AlCs$_6$Sb$_3$ [No. 11], (010) surface, 12.9 Å slab by GGA-PBEsol -> ionization potential 2.33 eV
LaAuO [P4/nmm], (101) surface, 7.0 Å film by MS-PBEl -> electron affinity 2.79 eV
Pd$_4$BaB [No. 62], neutral Pd self-interstitial, relative to the pure elements, supercell of 24 atoms by LDA (remark: doubtful: it includes the strain energy of another functional's geometry) -> formation energy 2.17 eV
LuSbI6 [C2], sheet, 1 layer by HSE06+D3 -> computed band gap 3.43 eV
YBa$_2$S$_3$ [No. 164], (11$\bar{2}$0) surface, 12.5 Å slab by HSE -> density of states within about 0.2 eV of the Fermi level 0.376 states/eV per atom
Y$_3$Mg$_5$ [No. 65] by r²SCAN -> lattice constant a 7.706 Å, lattice constant b 10.57 Å, lattice constant c 5.205 Å
Au$_2$Ca$_5$ [No. 15], (001) surface, 11.4 Å slab by PET-MAD-S 1.6 (machine-learned potential) -> surface energy 0.73 J/m2
Al$_8$Ru [No. 139], (001) surface, 7.8 Å slab by HSE (remark: doubtful: it includes the strain energy of another functional's geometry) -> surface energy 1.23 J/m2
Sc4Ir3Ag [R-3m], neutral Sc vacancy (next to 3 Ag, 5 Ir and 6 Sc), 32-atom cell, from the pure elements by HSE (remark: doubtful: it includes the strain energy of another functional's geometry) -> formation energy 3.56 eV
ordered MoVS$_{2.5}$Te$_{1.5}$ [No. 156], Bi incorporated on the Te sublattice (site 1 of 3), 1 in every 9 substituted by r²SCAN+rVV10 -> lattice constant a 3.303 Å, lattice constant c 26.03 Å, mean distance from the doped site to its 3 nearest neighbours 2.900 Å, change in volume per atom -0.209 %
Cu$_3$CoTi$_4$ [No. 99], Ag incorporated on the Cu sublattice (next to 2 Co, 6 Cu and 6 Ti), 1 in every 12 substituted by HSE -> density of states within about 0.4 eV of the Fermi level 0.510 states/eV per atom
HgRb$_2$C$_4$N$_4$ [No. 141], neutral C-on-N antisite, periodic cell with 44 atoms by r²SCAN -> net spin moment of the cell 1 μB, largest spin moment on one atom 0.201 μB